Computed values

r2SCAN with HSE06 band edges run on BaWTeO5F2 (P21/c), interstitial H finished: no-phonon line energy for hole trapping by the defect in charge state 0 = 3.57 eV, reorganization energy for hole capture by the q = 0 defect = 1.14 eV, mean energy of the phonons coupled to hole capture by a centre of charge 0 = 78 meV, classical barrier height E_b for nonradiative h⁺ capture at q = 0 = 1.30 eV, peak emission energy E_em for hole capture at charge 0 (if radiative) = 2.43 eV, FWHM at 300 K of the luminescence from hole capture by a centre of charge 0 = 0.74 eV
DFT-r2SCAN run on LaZnSbO (P4/nmm), (101) face, La termination above ZnO, from the bulk band edges finished: CBM depth below vacuum = 2.57 eV
r2SCAN with HSE06 band edges run on silicon carbide (SiC) (P6₃mc), Liᵢ defect finished: (0/+) CTL above the VBM = 2.80 eV, (0/+) CTL below the CBM = 0.07 eV
DFT-r2SCAN run on SrZn₄Ge₃ (strontium zinc germanide) (P4/mmm), (102) face, Zn termination above Ge finished: surface energy per unit area = 0.56 J/m²
DFT-HSE06 run on orthorhombic perovskite CaCrO₃, (010) face, O termination above Cr, from the bulk band edges finished: ionization energy = 7.23 eV
DFT-HSE06 run on chalcopyrite lithium aluminum telluride, Al_{Li} defect (remark: further charges may be stable) finished: (0/2+) CTL above the VBM = 1.73 eV, (0/2+) CTL below the CBM = 1.35 eV, (2−/0) CTL above the VBM = 2.98 eV, (2−/0) CTL below the CBM = 0.10 eV
r2SCAN with HSE06 band edges run on Mg2SiO4 (Fd-3m), Al on Si's site, in the growth that favours it most (remark: further charges may be stable) finished: E_f(q = 0, E_F = E_VBM) = 1.53 eV, E_f(q = -1, E_F = E_VBM) = 3.53 eV
r2SCAN with HSE06 band edges run on m-zirconia, Ce_{Zr} defect, at the allowed chemical potentials that minimize its formation energy (remark: further charges may be stable) finished: formation energy with the Fermi level at midgap = 0.83 eV
r2SCAN with HSE06 band edges run on Ge(TeO3)2 (P21/c), N on O's site, site 4e at 0.29 0.15 0.99, in the growth that favours it most finished: formation energy with the Fermi level at midgap = 3.35 eV
r2SCAN+rVV10 run on Sr₄BiSbO (I4mm), (110) face, half a plane of Sr termination above Sr₂BiSbO finished: Δz of surface Sr (positive away from the slab center) = -0.24 angstrom
r2SCAN+rVV10 run on ZnScInSe₃ (zinc scandium indium selenide) (Cmcm), (010) face, half a plane of In termination above 2 Se finished: mean of the two principal surface stresses (tension positive) = 0.3 N/m
DFT-HSE06 run on K₂SnCl₄·H₂O (Pnma), (011) face, K termination above ClH, from the bulk band edges finished: CBM depth below vacuum = 1.44 eV